First-principles data

1. orthorhombic Ru₂Si (space group Pnma, orthorhombic), vacant Si site (VSi): r2SCAN (remark: not checked against measurements; its lowest form is Ru vacancy plus Ru on Si's site) ΔV_m (c axis) 0.8 Å^3, attempt frequency ν* along the c axis (Vineyard) 820 THz, magnitude of the imaginary frequency at the saddle point along c 4.4 THz
2. monoclinic Al₈Mo₃ (space group C2/m, monoclinic), vacant Al site (VAl), lattice parameter β = 101 deg: r2SCAN (remark: not checked against measurements) migration volume ΔV_m along [010] 0.7 Å^3, ν_0 (Vineyard), b-axis hop 17 THz, magnitude of the imaginary frequency at the saddle point along b 4.1 THz
3. cubic CoSi₂ (space group Fm3̄m, cubic), Co_Si-V_Si pair: r2SCAN (remark: not checked against measurements; its lowest form is 2 × Si vacancy plus Co interstitial; a lower path may exist) ΔV_m 5.5 Å^3, absolute value of the saddle-point imaginary phonon frequency 3.6 THz
4. Rh2Si (space group Pnma), interstitial Si: r2SCAN (remark: not checked against measurements) ΔV_m (c axis) 0.3 Å^3, attempt frequency ν* along the c axis (Vineyard) 11 THz, magnitude of the imaginary frequency at the saddle point along c 2.1 THz
5. PdSi (space group Pnma), interstitial Si: r2SCAN (remark: not checked against measurements; its lowest form is Si on Pd's site plus Pd interstitial) migration volume ΔV_m along [010] -2.6 Å^3, ν_0 (Vineyard), b-axis hop 190 THz, magnitude of the imaginary frequency at the saddle point along b 1.8 THz
6. LuSi (space group Cmcm), Lu-Si divacancy: r2SCAN (remark: not checked against measurements; a lower path may exist) migration volume along a -2.3 Å^3, effective attempt frequency ν* from the Vineyard formula, a direction 200 THz, magnitude of the imaginary frequency at the saddle point for migration along a 2.9 THz
7. tetragonal Mo₅Si₃ (space group I4/mcm, tetragonal), Mo self-interstitial (Moᵢ): r2SCAN (remark: not checked against measurements; its lowest form is Mo on Si's site plus Si interstitial) ΔV_m (c axis) 3.4 Å^3, attempt frequency ν* along the c axis (Vineyard) 1.1 THz, magnitude of the imaginary frequency at the saddle point along c 1.4 THz
8. orthorhombic TiSi₂ (space group Fddd, orthorhombic), vacant Si site (VSi), cell axes in order of increasing length a, b, c: r2SCAN (remark: not checked against measurements) migration volume along a 3.1 Å^3, effective attempt frequency ν* from the Vineyard formula, a direction 2.4 THz, magnitude of the imaginary frequency at the saddle point for migration along a 1.5 THz
9. Ru2Al3 (space group I4/mmm), interstitial Al: r2SCAN (remark: not checked against measurements; uses lower magnetic states in which it wasn't relaxed) migration volume in the basal plane 0.0 Å^3, harmonic TST attempt frequency (Vineyard) for basal-plane hops 0.85 THz, modulus of the saddle-point imaginary phonon frequency for migration perpendicular to the c axis 0.9 THz
10. orthorhombic Ni₅Al₃ (space group Cmmm, orthorhombic), Al_Ni-V_Ni pair, a < b setting: r2SCAN (remark: not checked against measurements) ΔV_m (c axis) 4.3 Å^3, attempt frequency ν* along the c axis (Vineyard) 12 THz, magnitude of the imaginary frequency at the saddle point along c 4.3 THz
11. orthorhombic HfAl (space group Cmcm, orthorhombic), Al_Hf-V_Hf pair: r2SCAN (remark: not checked against measurements; its lowest form is Al vacancy plus 2 × Al on Hf's site; a lower path may exist) ΔV_m (c axis) 7.1 Å^3, attempt frequency ν* along the c axis (Vineyard) 1.5 THz, magnitude of the imaginary frequency at the saddle point along c 1.6 THz
12. orthorhombic IrSi (space group Pnma, orthorhombic), Ir self-interstitial (Irᵢ): r2SCAN (remark: not checked against measurements; the perfect crystal would probably distort at 0 K; a lower path may exist; the crystal distorts easily, so it may depend on the cell) migration volume along a 2.0 Å^3, effective attempt frequency ν* from the Vineyard formula, a direction 42 THz, magnitude of the imaginary frequency at the saddle point for migration along a 2.0 THz
13. Al3Li (space group Pm-3m), interstitial Al: r2SCAN (remark: not checked against measurements; its lowest form is Al on Li's site plus Li interstitial) ΔV_m 29.6 Å^3, absolute value of the saddle-point imaginary phonon frequency 0.1 THz
14. tetragonal Al₃Ta (space group I4/mmm, tetragonal), Al_Ta-V_Ta pair, tetragonal D0_22-ordered, space group I4/mmm (No. 139): r2SCAN (remark: not checked against measurements) ΔV_m (c axis) 8.7 Å^3, attempt frequency ν* along the c axis (Vineyard) 810 THz, magnitude of the imaginary frequency at the saddle point along c 3.0 THz
15. tetragonal Os₂Al₃ (space group I4/mmm, tetragonal), vacant Os site (VOs): r2SCAN (remark: not checked against measurements; a lower path may exist; uses lower magnetic states in which it wasn't relaxed) migration volume in the basal plane 0.7 Å^3, harmonic TST attempt frequency (Vineyard) for basal-plane hops 0.39 THz, modulus of the saddle-point imaginary phonon frequency for migration perpendicular to the c axis 2.3 THz
16. cubic Mo₃Si (space group Pm3̄n, cubic), Si self-interstitial (Siᵢ): r2SCAN (remark: not checked against measurements; its lowest form is Si on Mo's site plus Mo interstitial; a lower path may exist; the path's top is no true saddle, so the barrier is a little low) ΔV_m -0.7 Å^3
17. hexagonal Ti₅Si₃ (space group P6₃/mcm, hexagonal), vacant Ti site (VTi): r2SCAN (remark: not checked against measurements; uses lower magnetic states in which it wasn't relaxed) migration volume in the basal plane 8.2 Å^3, harmonic TST attempt frequency (Vineyard) for basal-plane hops 4.6 THz, modulus of the saddle-point imaginary phonon frequency for migration perpendicular to the c axis 4.6 THz
18. cubic Al (space group Fm3̄m, cubic), monovacancy (VAl): r2SCAN (remark: not checked against measurements) ΔV_m 3.7 Å^3, Vineyard prefactor 7.3 THz, absolute value of the saddle-point imaginary phonon frequency 3.7 THz
19. Zr2Si (space group I4/mcm), interstitial Si: r2SCAN (remark: not checked against measurements; a lower path may exist) migration volume in the basal plane -1.2 Å^3, harmonic TST attempt frequency (Vineyard) for basal-plane hops 13 THz, modulus of the saddle-point imaginary phonon frequency for migration perpendicular to the c axis 2.3 THz
20. orthorhombic ZrSi (space group Cmcm, orthorhombic), Zr self-interstitial (Zrᵢ): r2SCAN (remark: not checked against measurements; its lowest form is Zr on Si's site plus Si interstitial; a lower path may exist) migration volume ΔV_m along [010] 1.9 Å^3, ν_0 (Vineyard), b-axis hop 6.1 THz, magnitude of the imaginary frequency at the saddle point along b 1.2 THz
21. hexagonal TaSi₂ (space group P6₂22, hexagonal), Ta self-interstitial (Taᵢ): r2SCAN (remark: not checked against measurements; a lower path may exist) ΔV_m (c axis) 1.3 Å^3, attempt frequency ν* along the c axis (Vineyard) 67 THz, magnitude of the imaginary frequency at the saddle point along c 1.2 THz
22. monoclinic AuAl (space group P2₁/m, monoclinic), Au–Al vacancy pair, lattice parameter β = 92 deg: r2SCAN (remark: not checked against measurements; a lower path may exist) migration volume ΔV_m along [010] -2.9 Å^3, ν_0 (Vineyard), b-axis hop 54 THz, magnitude of the imaginary frequency at the saddle point along b 0.7 THz
23. tetragonal Pt₂Si (space group I4/mmm, tetragonal), vacant Pt site (VPt): r2SCAN (remark: not checked against measurements) migration volume in the basal plane 3.3 Å^3, harmonic TST attempt frequency (Vineyard) for basal-plane hops 4.6 THz, modulus of the saddle-point imaginary phonon frequency for migration perpendicular to the c axis 1.7 THz
24. tetragonal Hf₂Si (space group I4/mcm, tetragonal), Hf–Si vacancy pair: r2SCAN (remark: not checked against measurements; a lower path may exist) migration volume in the basal plane -1.2 Å^3, harmonic TST attempt frequency (Vineyard) for basal-plane hops 12 THz, modulus of the saddle-point imaginary phonon frequency for migration perpendicular to the c axis 1.1 THz
25. RhAl (space group Pm-3m), Rh vacancy: r2SCAN (remark: not checked against measurements) ΔV_m 6.4 Å^3, Vineyard prefactor 45 THz, absolute value of the saddle-point imaginary phonon frequency 4.0 THz
26. orthorhombic CaSi (space group Cmcm, orthorhombic), vacant Si site (VSi): r2SCAN (remark: not checked against measurements; a lower path may exist; uses lower magnetic states in which it wasn't relaxed) migration volume along a 20.2 Å^3, effective attempt frequency ν* from the Vineyard formula, a direction 52 THz, magnitude of the imaginary frequency at the saddle point for migration along a 3.9 THz
27. Al3Ti (space group I4/mmm), Al-Ti divacancy, D022 structure: r2SCAN (remark: not checked against measurements; a lower path may exist; uses lower magnetic states in which it wasn't relaxed) ΔV_m (c axis) 1.4 Å^3, attempt frequency ν* along the c axis (Vineyard) 110 THz, magnitude of the imaginary frequency at the saddle point along c 3.0 THz
28. orthorhombic Al₂Ti (space group Cmmm, orthorhombic), Al self-interstitial (Alᵢ), a < b setting: r2SCAN (remark: not checked against measurements) migration volume along a -0.1 Å^3, effective attempt frequency ν* from the Vineyard formula, a direction 8.0 THz, magnitude of the imaginary frequency at the saddle point for migration along a 0.8 THz
29. trigonal Cu₂Al₃ (space group P3̄m1, trigonal), Cu_Al-V_Al pair: r2SCAN (remark: not checked against measurements; its lowest form is Cu vacancy plus 2 × Cu on Al's site; a lower path may exist) ΔV_m (c axis) 7.9 Å^3, attempt frequency ν* along the c axis (Vineyard) 0.76 THz, magnitude of the imaginary frequency at the saddle point along c 2.6 THz
30. orthorhombic ZrSi₂ (space group Cmcm, orthorhombic), vacant Si site (VSi): r2SCAN (remark: not checked against measurements) migration volume ΔV_m along [010] 4.7 Å^3, ν_0 (Vineyard), b-axis hop 8.4 THz, magnitude of the imaginary frequency at the saddle point along b 4.6 THz
31. orthorhombic RhSi (space group Pnma, orthorhombic), vacant Rh site (VRh): r2SCAN (remark: not checked against measurements; a lower path may exist) ΔV_m (c axis) 4.5 Å^3, attempt frequency ν* along the c axis (Vineyard) 200 THz, magnitude of the imaginary frequency at the saddle point along c 3.5 THz
32. cubic Al₃Zr (space group Pm3̄m, cubic), vacant Zr site (VZr): r2SCAN (remark: not checked against measurements) ΔV_m 6.3 Å^3, Vineyard prefactor 160 THz, absolute value of the saddle-point imaginary phonon frequency 2.5 THz